DFT results

Task: estimate the LAK ΔSCF on r2SCAN geometries result for a Ga atom (neighbours O at 1.77, 1.85, 1.89 and 1.91 Å; nearest metal Ga at 2.98 Å; 2.09 Å from the defect) at an O vacancy (charge +2; the missing O was bonded to 1 In and 2 Ga; nearest metals Ga at 1.6 Å, Ga at 2.1 Å, In at 2.3 Å, In at 3.3 Å and Zn at 3.6 Å) in a-InGaZnO$_{4}$ (cooling rate 270 K/ps) (remark: not checked against measurements; a learned potential made the glass; includes a lasting rearrangement of the glass; without the cell's charged background, about 0.2 eV higher per unit of positive charge).
Answer: ΔE$_{B}$(Ga 2p) with respect to the pristine-film Ga average 0.33 eV

Task: estimate the r2SCAN ΔSCF result for a Ga atom (neighbours O at 1.83, 1.84, 1.88 and 1.91 Å; nearest metal Ga at 2.83 Å; 2.77 Å from the defect) at interstitial H (charge +1; as a hydroxyl; nearest metals Ga at 2.4 Å, Ga at 2.5 Å, In at 2.5 Å, Ga at 2.8 Å and Ga at 2.9 Å) in a-InGaO (In:Ga = 1:5) (remark: not checked against measurements; a learned potential made the glass; without the cell's charged background, about 0.2 eV higher per unit of positive charge).
Answer: ΔE$_{B}$(Ga 2p) with respect to the pristine-film Ga average 0.09 eV

Q: What does r2SCAN ΔSCF on HSE06 geometries give for a Ga atom (bonded to 4 O at 1.79 to 1.95 Å; 6.1 Å from the defect's centre; 1.1 Å into the amorphous In3GaZn2O8 from the interface) at an O vacancy with added H (charge +3; 0.3 Å into the amorphous HfO2 from the interface) in a stack of non-crystalline HfO$_{2}$ layer over a non-crystalline In$_{3}$GaZn$_{2}$O$_{8}$ underlayer (remark: atoms' shifts narrowly missed their lab check; one small model of the interface; includes a wider rearrangement of the stack; atoms move off their sites; the passivant doesn't stay bonded at the defect)?
A: The ΔBE (Ga 2p, same atom, with defect minus without) is 0.53 eV.

Q: What does PBEsol ΔSCF on r2SCAN geometries give for an interstitial W atom (W$_{\mathrm{i}}$) in GaN (gallium nitride) (charge +4, atom: Ga with 4 N at 1.84 to 2.14 Å, 1 W at 2.42 Å and 3 Ga at 2.59 to 2.70 Å, 2.4 Å from the defect) (remark: such values missed their lab check, which had only other elements)?
A: The Ga 2p core-level shift relative to the perfect crystal is 1.92 eV.